Computed values

* HfTiO4 (hafnium titanate) in Pc, +1% uniaxial strain along [100], other dimensions held: PBE total energy per atom referenced to zero strain 1.023 meV atom⁻¹, applied uniaxial stress (σ > 0 for tension) 3.432 GPa